DFT results

formula & symmetry & method & result \\
\hline
TlAlCr2O8 & C2/m & r2SCAN meta-GGA & nearest neighbours (Cr–O) 1.60 Å; nearest neighbours (Al–O) 1.88 Å; nearest neighbours (Tl–O) 2.87 Å \\
monoclinic calcium osmium boride (Ca$_2$Os$_3$B$_5$) & C2 & r2SCAN meta-GGA & nearest neighbours (B–B) 1.66 Å; nearest neighbours (Os–B) 1.95 Å; nearest neighbours (Ca–B) 2.70 Å \\
hexagonal Eu$_3$N$_2$Cl & P6$_3$/mmc & r2SCAN meta-GGA & nearest neighbours (Eu–N) 2.44 Å; nearest neighbours (Eu–Cl) 3.06 Å \\
monoclinic lithium strontium gallium nitride (LiSrGaN$_2$) & C2/m & r2SCAN meta-GGA & nearest neighbours (Li–N) 1.92 Å; nearest neighbours (Ga–N) 1.93 Å; nearest neighbours (Sr–N) 2.60 Å \\
tetragonal strontium calcium ruthenium silicide (SrCaRu$_2$Si$_2$) & P4mm & r2SCAN meta-GGA & nearest neighbours (Ru–Si) 2.39 Å; nearest neighbours (Ca–Ru) 2.99 Å; nearest neighbours (Sr–Ru) 3.18 Å \\
orthorhombic hafnium titanium carbide (Hf$_3$TiC$_4$) & Cmmm & r2SCAN meta-GGA & nearest neighbours (Ti–C) 2.25 Å; nearest neighbours (Hf–C) 2.28 Å \\
AgBiS2 & C2/c & r2SCAN meta-GGA & nearest neighbours (Ag–S) 2.45 Å; nearest neighbours (Bi–S) 2.63 Å \\
trigonal potassium nickel scandium chloride (KNiScCl$_6$) & P312 & r²SCAN+U+rVV10 & nearest neighbours (Ni–Cl) 2.42 Å; nearest neighbours (Sc–Cl) 2.49 Å; nearest neighbours (K–Cl) 3.07 Å \\